Computed values

Within r²SCAN, YFe2Si3 (space group Cmcm) is found to have an yttrium 4d occupation number per atom of 2.3, an occupied Y 4d band center relative to the Fermi level of -3.11 eV, an iron 3d occupation number per atom of 7.1, an occupied Fe 3d band center relative to the Fermi level of -2.67 eV, a silicon 3p occupation number per atom of 2.9 and an occupied Si 3p band center relative to the Fermi level of -4.75 eV.
Within r²SCAN, Rh2SrO4 (space group #80) is found to have a rhodium 4d occupation number per atom of 7.3, an occupied Rh 4d band center relative to the Fermi level of -2.93 eV, an oxygen 2p occupation number per atom of 4.9 and an occupied O 2p band center relative to the Fermi level of -3.89 eV.
Pb7Cl2F12 (space group #174) was studied in r²SCAN, where its lead 6s occupation number per atom equals 1.9, its occupied Pb 6s band center relative to the valence band maximum equals -4.72 eV, its lead 6p occupation number per atom equals 0.7, its occupied Pb 6p band center relative to the valence band maximum equals -3.35 eV, its chlorine 3p occupation number per atom equals 5.5 and its occupied Cl 3p band center relative to the valence band maximum equals -1.20 eV.
Within r²SCAN+rVV10, PtTa2Te6 (space group #12) is found to have a platinum 5d occupation number per atom of 8.9, an occupied Pt 5d band center relative to the Fermi level of -3.94 eV, a tantalum 5d occupation number per atom of 4.1, an occupied Ta 5d band center relative to the Fermi level of -2.26 eV, a tellurium 5s occupation number per atom of 1.8 and an occupied Te 5s band center relative to the Fermi level of -11.30 eV.
Within r²SCAN+rVV10, C5H12ClN (space group P21/c) is found to have a chlorine 3p occupation number per atom of 5.7 and an occupied Cl 3p band center relative to the valence band maximum of -0.24 eV.
Within r²SCAN, Ti4Gd2O11 (space group #15) is found to have an oxygen 2p occupation number per atom of 4.9 and an occupied O 2p band center relative to the valence band maximum of -1.94 eV.
TiNb5Rh6 (space group Immm) was studied in r²SCAN, where its titanium 3d occupation number per atom equals 2.7, its occupied Ti 3d band center relative to the Fermi level equals -3.00 eV, its niobium 4d occupation number per atom equals 4.1, its occupied Nb 4d band center relative to the Fermi level equals -2.82 eV, its rhodium 4d occupation number per atom equals 8.2 and its occupied Rh 4d band center relative to the Fermi level equals -3.44 eV.
FeNiY2O6 (space group #14) was studied in r²SCAN+U, where its oxygen 2p occupation number per atom equals 5.0 and its occupied O 2p band center relative to the Fermi level equals -3.22 eV.
Within r²SCAN+rVV10, CuAuTe2 (space group C2/m) is found to have a tellurium 5p occupation number per atom of 4.4 and an occupied Te 5p band center relative to the Fermi level of -3.47 eV.
Within r²SCAN+U, V2NaO5 (space group #59) is found to have a vanadium 3d occupation number per atom of 3.0, an occupied V 3d band center relative to the valence band maximum of -4.48 eV, an oxygen 2p occupation number per atom of 4.8 and an occupied O 2p band center relative to the valence band maximum of -4.18 eV.
InZn2Sb2 (space group #139) was studied in r²SCAN+rVV10, where its zinc 3d occupation number per atom equals 10, its occupied Zn 3d band center relative to the Fermi level equals -7.60 eV, its indium 5s occupation number per atom equals 1.7, its occupied In 5s band center relative to the Fermi level equals -4.05 eV, its indium 5p occupation number per atom equals 1.3 and its antimony 5s occupation number per atom equals 1.8.
CrNiRb2Se4 (space group #70) was studied in r²SCAN+rVV10, where its selenium 4p occupation number per atom equals 4.7 and its occupied Se 4p band center relative to the valence band maximum equals -2.60 eV.